Computed values

| Formula | Case | Method | Remark | Energy relative to AbBcA BaAcB stacking [meV per unit cell] |
|---|---|---|---|---|
| a bilayer of α-In2Se3 (fourfold side down) midway between AbBcA BaAcB and AbBcA CbBaC stacking | sites lettered from the bottom, anions in capitals | HSE06-D3(BJ) on r²SCAN+rVV10 geometries | not checked against measurements; a layer's own planes slip at some shifts, so it may keep its form only by symmetry; sensitive to the layer spacing, which this method didn't relax | 31.46 |